[HSE06] Zr3S5Te in P3m1: DOS within ~0.2 eV of EF = 0.151 states/eV per atom
[optPBE-vdW] La2PdCuGe2 in P-6m2, pressurized to 6 GPa: atomic volume = 21.5 Å^3/atom
[GFN1-xTB (tight binding)] VRh7 in Fm-3m: atomic volume = 13.3 Å^3/atom
[HSEsol] zinc-blende SiGe in F-43m, +1.5% biaxial strain in the (111) plane: calculated band gap = 0.96 eV; vs measured: Si0.5Ge0.5 (alloy, amorphous): optical gap 1.45 eV (film, hydrogenated a-Si,Ge:H, about 50 at.% Ge, glow discharge, Tauc plot)
[r2SCAN] ordered HgGe0.5Si0.5As2 in I-4, uniaxial [001] strain of -2%: lowest zone-center optical phonon frequency (negative if imaginary) = 24.72 1/cm
[HSE06] SrBi2O6 in P-31m, (10-10) plane strained biaxially by +4.5%: calculated min. direct gap = 2.834 eV, E_strain = 24.03 meV/atom, average in-plane stress (σxx + σyy)/2 (tensile > 0) = 5.123 GPa
[r2SCAN] anatase hafnium dioxide in I4_1/amd: lowest zone-center optical phonon frequency (negative if imaginary) = 120.2 1/cm, κl,avg (300 K) = 19.09 W/mK, lattice contribution to the thermal conductivity normal to the c axis at 300 K = 23.26 W/mK, c-axis lattice thermal conductivity at 300 K = 10.75 W/mK, lattice thermal conductivity (κxx + κyy + κzz)/3 at 300 K with one isotope per element = 19.17 W/mK; vs measured: HfO2 (phase not stated): thermal conductivity 1.7 W/(m K) (typical insulator ceramic), thermal conductivity 1.1 W/(m K) (298 K), thermal conductivity 1.67 W/(m K) (311 K)
[PBEsol] rosiaite-type calcium metaantimonate, (0001) plane strained biaxially by -3%: electron effective mass = 0.41 m_0